DFT (r2SCAN) run on interstitial H in a stack of amorphous SiO2 between Ru(0001) electrodes with 1.1 more O per nm², 3.2 angstrom beneath interface no. 2 within the electrode, 10.5×10¹³ per square centimetre (remark: one site in one model) finished: shortest bond distance from the H atom, to a neighboring Ru = 1.91 Å, qB(H), the net Bader charge = -0.24 e